First-principles data

Calculations on the reaction O-H* + Hf(NMe2)4 → O-Hf(NMe2)3* + HNMe2 (Hf(NMe2)4 = tetrakis(dimethylamido)hafnium) at a full inhibitor layer of 1-octanethiol (bound by OctSH + OH* → C8H17S* + H2O; 4.2 per nm²), less one molecule per cell, on amorphous HfO<sub>2</sub> surface bearing 6.7 OH groups per nm² (supercell area of 1.19 nm²) with ωB97M-V//r2SCAN+rVV10 (remark: not checked against measurements; an unconfirmed saddle; one patch of a glass that a learned potential made) yield a transition-state energy relative to the separated reactants of 1.07 eV, an activation energy E<sub>a</sub> referenced to the adsorbed state of 1.88 eV and a TS energy on the inhibited surface relative to that on the uninhibited surface, each at its best site of 3.20 eV.